compound & symmetry & theory & average Pt-site bond length (10 nearest neighbors) [Å] \\
\hline
W2GePt3 & Cm & r2SCAN meta-GGA & 2.767 \\
Ca$_4$Pd$_3$PtZn$_2$ & C2 & r2SCAN meta-GGA & 2.909 \\